r²SCAN gives NbTiAgO5 (C2/m, No. 12) a cell volume per atom of 13.6 Å³/atom.